Formula  Space group  Case  Functional  Remark  Result
tetragonal Mn2LaBaS5  P4/mmm, #123  substitutional P impurity at the S site (site 2 of 2), 1 in 20  SevenNet-l3i5 (machine-learned potential)  not the ground state  substitution energy E_sub 1.47 eV
monoclinic Ni5Ir  Cm, #8  (010) surface plane, 3.8 Å film  HSE06  -  computed band gap 0.00 eV
trigonal Ag3NaK2C6N6  P-31m, #162  neutral Ag interstitial, 54-atom cell, from the pure elements  PET-OMAD-S (machine-learned potential)  -  formation energy 0.76 eV
Ba2Pt6SnGe  C2/m  -  mBEEF  -  density of states N(E) averaged over approximately EF ± 0.4 eV 0.319 states/eV per atom
cubic CuNiCoTi  F-43m, #216  substitutional Pt impurity at the Ni site, 1 in 8  PBEsol  -  density of states N(E) averaged over approximately EF ± 0.4 eV 0.606 states/eV per atom
orthorhombic BeGeN2  Pna21, #33  (100) surface plane, 12.9 Å film  r²SCAN+rVV10  doubtful: the cell isn't fully relaxed  surface formation energy 2.44 J/m2
orthorhombic Al2Ni3  Fdd2, #43  -  r2SCAN  -  lattice constant a 8.430 Å; length of lattice vector b 11.90 Å; cell length c 4.601 Å
monoclinic Sn3TaS4Se4  Pm, #6  substitutional As impurity at the Se site (site 1 of 3), 1 in 8  r²SCAN+D3(BJ)+SOC  doubtful: it includes the strain energy of another functional's geometry  substitution energy E_sub 1.06 eV
orthorhombic PtIr5W2  Amm2, #38  substitutional Rh impurity at the Ir site (site 2 of 3), 1 in 20  OFR2  doubtful: it includes the strain energy of another functional's geometry  substitution energy E_sub -0.04 eV
monoclinic AlB3N2P2  Cm, #8  two-dimensional crystal, 1 layer  evGW0@r²SCAN  -  computed minimum direct band gap 4.408 eV
orthorhombic SnSi3  Pmmn, #59  neutral Si antisite on the Sn site, 32-atom cell, Sn-rich  LAK  doubtful: it includes the strain energy of another functional's geometry  formation energy -0.57 eV
cubic AuSr2Sb  Fm-3m, #225  (110) surface plane, 13.7 Å film  r²SCAN+rVV10  -  VBM depth below vacuum 3.29 eV
BTeS  P-1  -  r2SCAN  -  CBM effective mass 0.45 m₀
orthorhombic Ag2SrBaAsSb  Imm2, #44  -  PBEsol  -  density of states N(E) averaged over approximately EF ± 0.4 eV 0.152 states/eV per atom; energy relative to the composition-weighted average of Ba2Ag2AsSb and Sr2Ag2AsSb in their P-6m2 forms 6.679 meV/atom
ZrIrCoZn  F-43m  -  PBEsol  -  single-crystal elastic constant C44 95.42 GPa; Poisson's ratio (Voigt–Reuss–Hill average) 0.349; longitudinal wave velocity of the polycrystalline aggregate 4.966 km s⁻¹; polycrystalline transverse sound velocity 2.392 km s⁻¹; elastic Debye temperature θD 328.8 K
MgCrF6  P312  (11-20) surface, 4.8 Å film  r2SCAN  -  total magnetic moment per atom 0.25 μ_B/atom